| Crystal | Space group | System | Functional | Remark | Result |
|---|---|---|---|---|---|
| cubic aluminium | Fm-3m | cleavage through a sheet of Cu on Al sites in the (111) plane, Cu areal density 3.63 nm⁻², i.e. 1 per 4 in-plane primitive cells, uncharged cell, interlayer spacing 2.30 Å at the cut | r²SCAN | - | unrelaxed separation energy at an opening displacement of 2.2 Å 1.782 J/m2; unrelaxed cleavage energy at full separation 1.982 J/m2 |
| pristine Ru(0001) | - | reaction RuO4 → RuO3* + O* at a full inhibitor layer of butylphosphonic acid (bound by BuPO3H2 → PC4H10O3* + ½ H2; 5.7 per nm²), slab cell with a surface area of 1.57 nm² | r2SCAN+rVV10 | not checked against measurements; includes a rearrangement of the surface; other bonds change too; the inhibitors move aside, over an unknown barrier; the reference layer relaxed to a lower form | reaction energy to the adsorbed products, relative to the separated reactants -3.03 eV |